DFT results

Crystal & Symmetry & Method & Result \\
\hline
Hf$_{3}$Zr$_{3}$FeSn$_{2}$ & P-62m & DFT (r2SCAN) & average volume of hafnium atoms by Bader partitioning 18.6 Å³; average volume of zirconium atoms by Bader partitioning 17.7 Å³; average volume of iron atoms by Bader partitioning 22.2 Å³; average volume of tin atoms by Bader partitioning 29.9 Å³ \\
MgSe$_{2}$O$_{5}$ & Pbcn & DFT (r2SCAN) & average volume of magnesium atoms by Bader partitioning 4.8 Å³; average volume of selenium atoms by Bader partitioning 13.8 Å³; average volume of oxygen atoms by Bader partitioning 14.9 Å³ \\